Calculated properties

PET-OMAD-S (machine-learned potential) run on monoclinic Y2WMoGe2C (#8), uniaxial strain ∥ [001]: +1.5% finished: volume per atom = 17.7 Å³/atom